Computed values

When CuNaTe [P-43m, no. 215] is calculated with HSE06 hybrid DFT, the calculated band-gap energy is 1.8 eV.